First-principles data

hexagonal MoNi₅ in P6̄2m
functional: SevenNet-l3i5 (machine-learned potential)
shear modulus (Hill average): 58.95 GPa
Young's modulus (Hill average): 162.3 GPa
elastic constant C11: 323.4 GPa
elastic constant C12: 194.6 GPa
elastic constant C13: 155.9 GPa
elastic constant C33: 317.3 GPa

hexagonal Zr₁₂Al₅GaN₆ in P6̄2m
functional: r2SCAN
density: 5.852 g/cm³
mean distance to the nearest neighbour: 2.444 Å
lattice constant a: 5.620 Å
lattice constant c: 14.35 Å
mean distance from the Ga site to its 12 nearest neighbours: 3.102 Å